amorphous HfO2 with 6.7 OH/nm², reaction C11H19O2* + H* → Hthd at a full inhibitor layer of 2,2,6,6-tetramethyl-3,5-heptanedione (enol) (bound by Hthd + OH* → C11H19O2* + H2O; 1.7 per nm²), A = 1.19 nm² per cell | transition-state theory on optB88-vdW//r2SCAN+rVV10 (remark: r2SCAN+rVV10 missed its lab check on layers' densities and losses; one patch of a glass that a learned potential made) | activation energy of the forward reaction from the local Arrhenius slope at 250 °C 1.15 eV | lg(k_forward/s⁻¹) at 250 °C 1.9 | log10(k_−1/s⁻¹) for the reverse step at 250 °C 10.7 | Arrhenius activation energy of the gaseous product's desorption step, 250 °C 1.19 eV | common logarithm of k_des in s⁻¹ for the volatile product at 250 °C 7.1
Ru(0001) (clean surface), reaction CH3O3S* → CH3* + O3S* at a full inhibitor layer of methanesulfonic acid (bound by MeSO3H → CH3SO3* + ½ H2; 5.7 per nm²), A = 1.57 nm² per cell | transition-state theory on rev-vdW-DF2//r2SCAN+rVV10 (remark: r2SCAN+rVV10 missed its lab check on layers' densities and losses) | activation energy of the forward reaction from the local Arrhenius slope at 250 °C 1.22 eV | lg(k_forward/s⁻¹) at 250 °C 3.2 | log10 of the site-normalized forward reaction rate in s⁻¹ at 250 °C, treating the reaction as irreversible 2.9
monoclinic ZrO2(-111), hydroxylated (4.5 bridging OH per nm²), reaction C5H7O2* + H* → Hacac at a full inhibitor layer of acetylacetone (enol) (bound by Hacac + OH* → C5H7O2* + H2O; 3.0 per nm²), A = 1.33 nm² per cell | transition-state theory on r2SCAN+rVV10 (remark: this method missed its lab check on layers' densities and losses; a higher saddle may lie on the way; from a constrained structure, not a true saddle; with estimated vibrations) | activation energy of the forward reaction from the local Arrhenius slope at 250 °C 2.93 eV | log10 of the forward Arrhenius prefactor in s⁻¹ at 250 °C 13.5 | lg(k_forward/s⁻¹) at 250 °C -14.8
OH/NH-covered β-Si3N4(0001), with 6.0 OH nm⁻² and 6.0 NH nm⁻², reaction C4H12NOSi* + H* → C4H13NOSi at a full inhibitor layer of bis(dimethylamino)dimethylsilane (bound by SiMe2(NMe2)2 + H* → SiC4H12N* + C2H7N; 2.0 per nm²), A = 1.50 nm² per cell | transition-state theory on HSE06-D3(BJ)//r2SCAN+rVV10 (remark: r2SCAN+rVV10 missed its lab check on layers' densities and losses; the products lie above the transition state; the slab has a lower form) | activation energy of the forward reaction from the local Arrhenius slope at 250 °C 2.67 eV | lg(k_forward/s⁻¹) at 250 °C -14.5
amorphous SiO2 with 4.1 OH/nm², reaction C11H19O2* + H* → Hthd at a full inhibitor layer of 2,2,6,6-tetramethyl-3,5-heptanedione (enol) (bound by Hthd + OH* → C11H19O2* + H2O; 1.4 per nm²), A = 1.45 nm² per cell | transition-state theory on HSE06-D3(BJ)//r2SCAN+rVV10 (remark: r2SCAN+rVV10 missed its lab check on layers' densities and losses; one patch of a glass that a learned potential made; the reference surface relaxed to a lower form; the slab has a lower form) | activation energy of the forward reaction from the local Arrhenius slope at 250 °C 2.54 eV | lg(k_forward/s⁻¹) at 250 °C -11.3 | log10(k_−1/s⁻¹) for the reverse step at 250 °C 10.3 | Arrhenius activation energy of the gaseous product's desorption step, 250 °C 1.09 eV | common logarithm of k_des in s⁻¹ for the volatile product at 250 °C 7.0
amorphous Al2O3 with 7.2 OH/nm², reaction C4H7O2* + H* → nPrCOOH at a full inhibitor layer of butanoic acid (bound by nPrCOOH + OH* → C4H7O2* + H2O; 4.5 per nm²), A = 1.11 nm² per cell | transition-state theory on ωB97M-V//r2SCAN+rVV10 (remark: r2SCAN+rVV10 missed its lab check on layers' densities and losses; one patch of a glass that a learned potential made; the slab has a lower form) | activation energy of the forward reaction from the local Arrhenius slope at 250 °C 1.25 eV | lg(k_forward/s⁻¹) at 250 °C 1.2 | log10(k_−1/s⁻¹) for the reverse step at 250 °C 10.8
amorphous Ta2O5 with 4.7 OH/nm², reaction C4H12NOSi* + H* → C4H13NOSi at a full inhibitor layer of bis(dimethylamino)dimethylsilane (bound by SiMe2(NMe2)2 + H* → SiC4H12N* + C2H7N; 3.1 per nm²), A = 1.27 nm² per cell | transition-state theory on r2SCAN+rVV10 (remark: this method missed its lab check on layers' densities and losses; one patch of a glass that a learned potential made; the slab has a lower form) | activation energy of the forward reaction from the local Arrhenius slope at 250 °C 0.45 eV | log10 of the forward Arrhenius prefactor in s⁻¹ at 250 °C 13.1 | lg(k_forward/s⁻¹) at 250 °C 8.8 | log10(k_−1/s⁻¹) for the reverse step at 250 °C 12.9 | Arrhenius activation energy of the gaseous product's desorption step, 250 °C 1.58 eV | log10(ν_des / s⁻¹) of the gaseous product at 250 °C 19.8
amorphous MoO3 with 4.1 OH/nm² (model of the native oxide on Mo), reaction C2H5O* → C2H4O + H* at a full inhibitor layer of ethanol (bound by EtOH + OH* → C2H5O* + H2O; 3.4 per nm²), A = 1.46 nm² per cell | transition-state theory on r2SCAN+rVV10 (remark: this method missed its lab check on layers' densities and losses; an upper limit; from a constrained structure, not a true saddle; one patch of a glass that a learned potential made; with estimated vibrations) | activation energy of the forward reaction from the local Arrhenius slope at 250 °C 1.17 eV | log10 of the forward Arrhenius prefactor in s⁻¹ at 250 °C 13.5 | lg(k_forward/s⁻¹) at 250 °C 2.2
bare Mo(110), reaction C2H3O* → CH3* + CO* at a full inhibitor layer of acetic acid (bound by AcOH → C2H3O* + O* + ½ H2; 3.9 per nm²), 1.54 nm² cell | transition-state theory on rev-vdW-DF2//r2SCAN+rVV10 (remark: r2SCAN+rVV10 missed its lab check on layers' densities and losses) | activation energy of the forward reaction from the local Arrhenius slope at 250 °C 1.27 eV | lg(k_forward/s⁻¹) at 250 °C 0.6 | log10 of the site-normalized forward reaction rate in s⁻¹ at 250 °C, treating the reaction as irreversible 0.6
amorphous WO3 with 4.1 OH/nm² (model of the native oxide on W), reaction C2H5O* + H* → EtOH at a full inhibitor layer of ethanol (bound by EtOH + OH* → C2H5O* + H2O; 3.4 per nm²), A = 1.46 nm² per cell | transition-state theory on ωB97M-V//r2SCAN+rVV10 (remark: r2SCAN+rVV10 missed its lab check on layers' densities and losses; may be too low, as electrons probably enter the slab's coarsely sampled conduction band; one patch of a glass that a learned potential made) | activation energy of the forward reaction from the local Arrhenius slope at 250 °C 0.27 eV | lg(k_forward/s⁻¹) at 250 °C 10.3 | log10(k_−1/s⁻¹) for the reverse step at 250 °C 12.9 | Arrhenius activation energy of the gaseous product's desorption step, 250 °C 1.84 eV | common logarithm of k_des in s⁻¹ for the volatile product at 250 °C 0.8
amorphous TiO2 with 4.1 OH/nm², reaction C5H13O3Si* + H* → C5H14O3Si at a full inhibitor layer of trimethoxy(propyl)silane (bound by Si(nPr)(OMe)3 + H* → SiC5H13O2* + CH4O; 2.0 per nm²), A = 1.46 nm² per cell | transition-state theory on HSE06-D3(BJ)//r2SCAN+rVV10 (remark: r2SCAN+rVV10 missed its lab check on layers' densities and losses; one patch of a glass that a learned potential made; with estimated vibrations) | activation energy of the forward reaction from the local Arrhenius slope at 250 °C 0.79 eV | lg(k_forward/s⁻¹) at 250 °C 5.5 | Arrhenius activation energy of the gaseous product's desorption step, 250 °C 1.85 eV | common logarithm of k_des in s⁻¹ for the volatile product at 250 °C 2.4
bare Cu(111), reaction C3H7Cl2Si* → C3H7* + Cl2Si* at a full inhibitor layer of trichloro(propyl)silane (bound by Si(nPr)Cl3 → SiC3H7Cl2* + Cl*; 2.0 per nm²), 1.48 nm² cell | transition-state theory on optB88-vdW//r2SCAN+rVV10 (remark: r2SCAN+rVV10 missed its lab check on layers' densities and losses; an unconfirmed saddle; with estimated vibrations) | activation energy of the forward reaction from the local Arrhenius slope at 250 °C 1.58 eV | lg(k_forward/s⁻¹) at 250 °C -1.7 | log10 of the site-normalized forward reaction rate in s⁻¹ at 250 °C, treating the reaction as irreversible -1.7